gas-phase protolysis Ir(EtCp)(chd) + HI → Ir(chd)I + EtCpH, EtCpH: 1-ethylcyclopentadiene, chd: 1,3-cyclohexadiene
functional: ωB97X-D3(BJ)
d(Ir–I) of the new bond in the first product: 2.52 Å
Mayer bond order (MBO) of the newly formed Ir–I bond in the first product: 1.01
charge on Ir in the first product from Hirshfeld population analysis: 0.10 e
interatomic distance R(H-C) of the newly created bond in the second product: 1.11 Å
Mayer bond order of the second product's new hydrogen–carbon bond: 0.92